Computed values

BaMgO2 [Cmcm], La on Ba's site, in the growth that favours it most
functional: r2SCAN with HSE06 band edges
remark: further charges may be stable
defect formation energy E^f for a mid-gap Fermi level: -0.74 eV

HfTiO₄ (hafnium titanate) [I4₁/a, tetragonal], Nb at the Ti position, at the chemical potential limit most favorable to the defect
functional: r2SCAN with HSE06 band edges
remark: further charges may be stable
defect formation energy E^f for a mid-gap Fermi level: -0.89 eV